Crystal, Symmetry, Functional, Result
HoRhZn, Pnma, r²SCAN, Ho 5d PDOS per atom integrated over occupied states 2.2; DOS-weighted average of E − E_F over occupied Ho 5d states -2.56 eV; Rh 4d PDOS per atom integrated over occupied states 8.6; DOS-weighted average of E − E_F over occupied Rh 4d states -2.43 eV; Zn 3d PDOS per atom integrated over occupied states 9.9; DOS-weighted average of E − E_F over occupied Zn 3d states -7.28 eV
tetragonal LaOF, P4/nmm, r²SCAN, La 5d PDOS per atom integrated over occupied states 1.1; La 5d-band center vs. VBM (occupied states) -2.16 eV; La 4f PDOS per atom integrated over occupied states 0.2; La 4f-band center vs. VBM (occupied states) -1.17 eV; O 2p PDOS per atom integrated over occupied states 4.7; O 2p-band center vs. VBM (occupied states) -1.02 eV
LaFeCoB2, I-4m2, r²SCAN, Co 3d PDOS per atom integrated over occupied states 7.8; DOS-weighted average of E − E_F over occupied Co 3d states -2.09 eV; B 2p PDOS per atom integrated over occupied states 2.5; DOS-weighted average of E − E_F over occupied B 2p states -3.06 eV
K2BiUO6, P4/m, r²SCAN, K 3p PDOS per atom integrated over occupied states 6.0; K 3p-band center vs. VBM (occupied states) -12.41 eV; Bi 6s PDOS per atom integrated over occupied states 1.4; Bi 6s-band center vs. VBM (occupied states) -8.75 eV; Bi 6p PDOS per atom integrated over occupied states 1.1; Bi 6p-band center vs. VBM (occupied states) -4.38 eV
C24H16Cl2Cu2N2O2, P-1, r2SCAN+rVV10, N 2p PDOS per atom integrated over occupied states 3.4; N 2p-band center vs. VBM (occupied states) -6.14 eV; H 1s PDOS per atom integrated over occupied states 0.7; H 1s-band center vs. VBM (occupied states) -7.17 eV; Cu 3d PDOS per atom integrated over occupied states 9.8; Cu 3d-band center vs. VBM (occupied states) -1.01 eV
PbBOF3, P2_1/c, r2SCAN+rVV10, Pb 6s PDOS per atom integrated over occupied states 1.9; Pb 6s-band center vs. VBM (occupied states) -4.27 eV; Pb 6p PDOS per atom integrated over occupied states 0.7; Pb 6p-band center vs. VBM (occupied states) -3.21 eV; B 2p PDOS per atom integrated over occupied states 0.9; B 2p-band center vs. VBM (occupied states) -5.67 eV
C2H12Br4HgN6, C2/c, r2SCAN+rVV10, H 1s PDOS per atom integrated over occupied states 0.5; H 1s-band center vs. VBM (occupied states) -7.67 eV; Br 4p PDOS per atom integrated over occupied states 5.6; Br 4p-band center vs. VBM (occupied states) -0.92 eV
CdZn2O3, Cc, r²SCAN, Cd 4d PDOS per atom integrated over occupied states 9.9; Cd 4d-band center vs. VBM (occupied states) -6.96 eV; Zn 3d PDOS per atom integrated over occupied states 9.9; Zn 3d-band center vs. VBM (occupied states) -4.55 eV; O 2p PDOS per atom integrated over occupied states 5.4; O 2p-band center vs. VBM (occupied states) -2.74 eV
LuMoO4Cl, P-1, r²SCAN, Lu 5d PDOS per atom integrated over occupied states 1.1; Lu 5d-band center vs. VBM (occupied states) -3.11 eV; Lu 4f PDOS per atom integrated over occupied states 14; Lu 4f-band center vs. VBM (occupied states) -2.42 eV; Mo 4d PDOS per atom integrated over occupied states 3.4; Mo 4d-band center vs. VBM (occupied states) -4.54 eV
Ba3MgPtO6, R-3c, r²SCAN, Ba 5p PDOS per atom integrated over occupied states 5.8; Ba 5p-band center vs. VBM (occupied states) -11.31 eV; Pt 5d PDOS per atom integrated over occupied states 7.7; Pt 5d-band center vs. VBM (occupied states) -3.47 eV; O 2p PDOS per atom integrated over occupied states 5.3; O 2p-band center vs. VBM (occupied states) -2.38 eV
LaIn3, I4/mmm, r²SCAN, La 5d PDOS per atom integrated over occupied states 2.5; DOS-weighted average of E − E_F over occupied La 5d states -1.94 eV; La 4f PDOS per atom integrated over occupied states 0.1; DOS-weighted average of E − E_F over occupied La 4f states -1.27 eV; In 5s PDOS per atom integrated over occupied states 1.2; DOS-weighted average of E − E_F over occupied In 5s states -4.99 eV
Y4AgTeSe2, P2/m, r2SCAN+rVV10, Ag 4d PDOS per atom integrated over occupied states 9.7; DOS-weighted average of E − E_F over occupied Ag 4d states -5.41 eV; Y 4d PDOS per atom integrated over occupied states 2.2; DOS-weighted average of E − E_F over occupied Y 4d states -2.87 eV; Te 5s PDOS per atom integrated over occupied states 1.6; DOS-weighted average of E − E_F over occupied Te 5s states -12.69 eV
Rb2Se5, P212121, r2SCAN+rVV10, Rb 4p PDOS per atom integrated over occupied states 6.0; Rb 4p-band center vs. VBM (occupied states) -10.72 eV; Se 4p PDOS per atom integrated over occupied states 4.4; Se 4p-band center vs. VBM (occupied states) -2.60 eV
aragonite-type PbCO3, -, r²SCAN, Pb 6s PDOS per atom integrated over occupied states 1.9; Pb 6s-band center vs. VBM (occupied states) -5.01 eV; Pb 6p PDOS per atom integrated over occupied states 0.8; Pb 6p-band center vs. VBM (occupied states) -3.71 eV; C 2p PDOS per atom integrated over occupied states 1.4; C 2p-band center vs. VBM (occupied states) -5.90 eV
PrSc3(BO3)4, C2/c, r²SCAN, Pr 5d PDOS per atom integrated over occupied states 1.1; Pr 5d-band center vs. VBM (occupied states) -2.93 eV; Sc 3d PDOS per atom integrated over occupied states 1.1; Sc 3d-band center vs. VBM (occupied states) -3.16 eV; B 2p PDOS per atom integrated over occupied states 1.0; B 2p-band center vs. VBM (occupied states) -4.39 eV
K2SnBi2, C2/m, r2SCAN+rVV10, K 3p PDOS per atom integrated over occupied states 6.0; DOS-weighted average of E − E_F over occupied K 3p states -15.15 eV; Sn 5s PDOS per atom integrated over occupied states 1.7; DOS-weighted average of E − E_F over occupied Sn 5s states -6.78 eV; Sn 5p PDOS per atom integrated over occupied states 2.5; DOS-weighted average of E − E_F over occupied Sn 5p states -2.37 eV
C2H7N5O4, P2_1/c, r2SCAN+rVV10, C 2p PDOS per atom integrated over occupied states 2.1; C 2p-band center vs. VBM (occupied states) -5.17 eV; H 1s PDOS per atom integrated over occupied states 0.5; H 1s-band center vs. VBM (occupied states) -7.41 eV; O 2p PDOS per atom integrated over occupied states 4.5; O 2p-band center vs. VBM (occupied states) -3.07 eV
BaMg4Au4, P4_2/nmc, r²SCAN, Ba 5p PDOS per atom integrated over occupied states 6.0; DOS-weighted average of E − E_F over occupied Ba 5p states -14.17 eV; Au 5d PDOS per atom integrated over occupied states 9.8; DOS-weighted average of E − E_F over occupied Au 5d states -4.86 eV
LaCeAsO2, I4mm, r²SCAN, O 2p PDOS per atom integrated over occupied states 4.6; O 2p-band center vs. VBM (occupied states) -4.35 eV
C11H11NO3, P-1, r2SCAN+rVV10, C 2p PDOS per atom integrated over occupied states 2.6; C 2p-band center vs. VBM (occupied states) -5.36 eV; H 1s PDOS per atom integrated over occupied states 0.6; H 1s-band center vs. VBM (occupied states) -5.67 eV; O 2p PDOS per atom integrated over occupied states 4.5; O 2p-band center vs. VBM (occupied states) -4.25 eV
Li4RaBi2, R-3m, r2SCAN+rVV10, Bi 6s PDOS per atom integrated over occupied states 1.8; Bi 6s-band center vs. VBM (occupied states) -9.97 eV; Bi 6p PDOS per atom integrated over occupied states 4.9; Bi 6p-band center vs. VBM (occupied states) -1.48 eV
RbIF8, P4/nmm, r²SCAN, Rb 4p PDOS per atom integrated over occupied states 6.0; Rb 4p-band center vs. VBM (occupied states) -6.26 eV; I 5p PDOS per atom integrated over occupied states 1.3; I 5p-band center vs. VBM (occupied states) -6.16 eV; F 2p PDOS per atom integrated over occupied states 5.5; F 2p-band center vs. VBM (occupied states) -2.02 eV
LaCuZn2Al, Imm2, r²SCAN, Zn 3d PDOS per atom integrated over occupied states 9.9; DOS-weighted average of E − E_F over occupied Zn 3d states -7.25 eV; Al 3p PDOS per atom integrated over occupied states 2.9; DOS-weighted average of E − E_F over occupied Al 3p states -2.46 eV
YbCd4O(BO3)3, Cm, r²SCAN, Yb 5d PDOS per atom integrated over occupied states 1.2; Yb 5d-band center vs. VBM (occupied states) -3.24 eV; Yb 4f PDOS per atom integrated over occupied states 13; Yb 4f-band center vs. VBM (occupied states) -1.39 eV; Cd 4d PDOS per atom integrated over occupied states 9.9; Cd 4d-band center vs. VBM (occupied states) -6.41 eV